Calculations on a 2D sheet of Bi₂Te₂Se with PBEsol+D3(BJ) (remark: doubtful) yield an electron affinity of 4.68 eV.
With HSEsol, we obtain for the (11-20) surface of InGaAlAs3 (P3m1) (6.2 Å film) an electron affinity of 4.70 eV.
With PBEsol, we obtain for the C (110) surface (Fd3̄m, no. 227) (3.8-Å-thick slab passivated with hydrogen) an electron affinity of 1.09 eV.
Calculations on a sheet of SnSb2Te4 (R-3m) (2 layers) with rev-vdW-DF2 yield an electron affinity of 4.50 eV.